Within DFT (r2SCAN), the (111) face of NiO2 in Fd-3m (treated as non-magnetic) (remark: may be polar) is found to have a surface formation energy of 2.1 J/m^2.

Within r2SCAN+rVV10, SbSe2 in P-3m1 is found to have a lowest zone-centre optical mode frequency of 118 1/cm and a highest zone-centre vibrational wavenumber excluding the longitudinal-optical (LO) shift of 244 1/cm.

Tc5W2Ge2 in P3m1 was studied in DFT (PBEsol), where its D_calc equals 12.95 g/cm³, its energy relative to the most stable decomposition products equals 61 meV/atom and its electronic DOS g(E_F) equals 0.84 per eV per atom.

Within DFT (r2SCAN), the (001) face of SnRuMn in Pnma is found to have a surface formation energy of 1.2 J/m^2.

LaAcAl2O6 in P4/mmm (temperature: 300) was studied in hybrid DFT (HSE06), where its κ_ph at room temperature along the most thermally conductive direction, from the BTE at the HSE06 level equals 11.01 W/m·K, its directionally averaged lattice thermal conductivity κ_L of the isotopically pure crystal at room temperature from the HSE06 phonon BTE equals 10.52 W/m·K, its proportion of heat-carrying phonon scattering due to 4-phonon interactions at room temperature (Peierls-Boltzmann equation, HSE06 hybrid functional) equals 9.0 %, its mean free path above which phonons carry half of the heat at room temperature (Boltzmann transport, HSE06) equals 4.7 nm, its aa component of the lattice thermal conductivity tensor at room temperature (phonon Boltzmann equation, DFT-HSE06) equals 10.24 W/m·K and its κ_ph,b (300 K, HSE06 BTE) equals 10.24 W/m·K.

Within DFT (r2SCAN), Sc3TiCo4 in Im-3m is found to have a formation energy of -0.3 eV per atom.

Nb4TiO5 in P4/mmm (spin-orbit: if heavy) was studied in isotropic Eliashberg theory in r2SCAN, where its r2SCAN superconducting transition temperature from isotropic Eliashberg theory including any spin-orbit correction equals 2.3 K.

The (111) face of FeSb2 in Pnnm (treated as non-magnetic) was studied in DFT (PBEsol), where its workfunction equals 4.5 eV.

Within a learned potential, quasi-harmonic to first order, on a structure that the potential relaxed and DFT didn't, CrY2SbO7 in Imma is found to have a coefficient of linear thermal expansion parallel to c at room temperature (machine learning force field) of 7.1 ×10⁻⁶ K⁻¹.

TiV2Pt in P42/mmc (start: r²SCAN) was studied in G₀W₀@r2SCAN, where its hot-electron lifetime at 2 eV (G0W0) equals 4.1 fs, its electron IMFP at 2 eV (G0W0) equals 0.7 nm, its hot-hole lifetime at 2 eV (G0W0) equals 3.6 fs, its hole λ_inel (2 eV, G₀W₀) equals 0.8 nm and its electron IMFP at 5 eV (G0W0) equals 0.5 nm.

Within DFT (r2SCAN), the (100) face of TiNiSi-type CoMnGe is found to have a surface formation energy of 1.6 J/m^2.

Within Boltzmann equation in r2SCAN, Mg3Sb2 in P-3m1 (temperature: 300) is found to have a lattice thermal conductivity (κ_xx + κ_yy + κ_zz)/3 at room temperature (r2SCAN, BTE) of 1.39 W/m·K, a κ_lat along the lowest-conductivity axis (T = 300 K, BTE, r²SCAN) of 1.34 W/m·K, a κ_L,max/κ_L,min at room temperature (r2SCAN, BTE) of 1.11, a mean relative phonon linewidth at room temperature (r2SCAN) of 7.3 % and a relative coherence contribution to the lattice thermal conductivity at room temperature (r2SCAN) of 11 %. In the lab, Mg3Sb2 (P-3m1) shows a thermal conductivity of 1.4 W/(m K) (300 K, lattice part, p-type, approximate).

Within r2SCAN+rVV10, Be4MgSe5 in Cmc2_1 is found to have a modulus of rigidity (G) of 42 GPa and an elastic modulus (E) of 105 GPa.

Mg2B2O5 in P2_1/c was studied in hybrid DFT (HSE06), where its calculated min. direct gap equals 7.30 eV.

IrSn2O6 in P4_2/mnm (temperature: 300) was studied in DFT (r2SCAN) (remark: without scattering by spins), where its max. principal κ_L (300 K, BTE, r2SCAN) equals 42.50 W/m·K, its mean κ_lat at room temperature with no phonon–isotope scattering (r2SCAN phonon BTE) equals 35.88 W/m·K, its κ_lat along the a axis at room temperature from the phonon Boltzmann equation in r2SCAN equals 30.34 W/m·K, its component of the lattice thermal conductivity tensor along b at room temperature (DFT-r2SCAN, BTE) equals 30.34 W/m·K and its lattice thermal conductivity along [001] at room temperature obtained by solving the BTE with r2SCAN force constants equals 42.50 W/m·K.

Within r2SCAN+rVV10, POF3 in P-3m1 is found to have a volume per atom of 24 Å³ per atom.

Within DFT (r2SCAN), Ti2GdTlO6 in Cmc2_1 is found to have a formation energy of -3.0 eV per atom.

Within DFT (r2SCAN), BaSbTe3 in P2_12_12_1 is found to have a bulk modulus K of 23 GPa.

Within r2SCAN+rVV10, W3NaTe3 in P6_3/m is found to have a D_calc of 9.23 g/cm³, an energy relative to the most stable decomposition products of 14 meV/atom and an electronic DOS g(E_F) of 0.15 per eV per atom.

The (20-1) face of Be2AcSmO5 in C2 (differently terminated) was studied in DFT (r2SCAN) (remark: may be polar), where its surface formation energy equals 1.7 J/m^2.

Within DFT (r2SCAN), the (011) surface of BaCuScS3 in Cmcm is found to have a surface formation energy of 0.6 J/m^2.

orthorhombic Cu3Ge was studied in r2SCAN, at 300 K with vibrations, where its vibrationally corrected r²SCAN volume at room temperature equals 12.60 Å³ per atom.

NiV5Si2 in P-4m2 was studied in DFT (r2SCAN), where its maximum magnetic moment on an individual atom equals 0.42 Bohr magnetons, its saturation magnetization equals 0.13 T, its magnitude of the spin polarisation of the Fermi-level density of states equals 9 % and its energy of the lowest non-ferromagnetic order relative to the ferromagnetic state equals 9.1 meV per magnetic atom.

W3Ta2Si10 in C2/m was studied in DFT (r2SCAN), where its bulk modulus K equals 217 GPa.